First-principles data

PET-MAD-S 1.6+D3(BJ) (machine-learned potential) predicts that a sheet of monoclinic ZrSnS4 (P2/m, No. 10) (4 ML) has a cleavage energy Ecl of 0.34 J/m2.
vdW-DF-cx gives a sheet of monoclinic MoReS4 (Cm, No. 8) (layer count 1) a cleavage energy Ecl of 0.48 J/m2.
r2SCAN+D3(BJ) gives a sheet of monoclinic ordered InTe0.25Se0.25S0.5 (Cm, No. 8) (3 ML) a cleavage energy Ecl of 0.24 J/m2.
PBE+D3(BJ) predicts that a sheet of rhombohedral WS2 (3 ML) has a cleavage energy Ecl of 0.58 J/m2.
PBE+D3(BJ) gives a sheet of trigonal HfZrVSe6 (P3m1, No. 156) (layer count 1) a cleavage energy Ecl of 0.44 J/m2.
MACE-MPA-0+D3(BJ) (machine-learned potential) gives a sheet of monoclinic ordered W0.5Mo0.5Se2 (C2/m, No. 12) (2 ML) a cleavage energy Ecl of 0.51 J/m2.
rev-vdW-DF2 gives a sheet of 4Hb-TaSe2 (2 ML) (remark: doubtful: differences from other cells or methods may come from unequal k-meshes, smearings or other settings) a cleavage energy Ecl of 0.42 J/m2.
LDA gives a sheet of GaS (R-3m) (3 layers) a cleavage energy Ecl of 0.14 J/m2.